MgZn2S3 (I-4m2), at 1 GPa; r²SCAN; unit-cell parameter a 3.851 Å; unit-cell parameter c 16.39 Å; theoretical density 3.434 g cm⁻³; average nearest-neighbour interatomic distance 2.347 Å; shortest bond length from S to its first coordination sphere 2.332 Å; d_max from S to its first coordination shell 2.415 Å